Simulation summary

compound  system  theory  remark  result
θ-aluminum(III) oxide  N–vacancy defect pair (NO–VAl), charge -1, spin 1/2, on the Al site with 4 O at a mean 1.77 Å and the O site with 3 Al at a mean 1.79 Å, about C1 symmetry, nucleus: Al with 5 O at 1.79 to 2.06 Å, part of the defect, 4.82 Å from the atom with the most spin  HSE06  this charge is never the stable one  ²⁷Al quadrupolar coupling constant -13.5 MHz; EFG asymmetry parameter η 0.66; Voronoi spin population of the atom 0.000 electrons
wurtzite aluminium nitride  Hg incorporated on the Al sublattice (HgAl), charge +1, spin 1, about Cs symmetry, nucleus: Al with 4 N at 1.87 to 1.89 Å, 1.89 Å from the atom with the most spin, mean of 2 alike  PBEsol on HSE06 geometries  the sign means little, as η is near 1  ²⁷Al quadrupolar coupling constant 2.99 MHz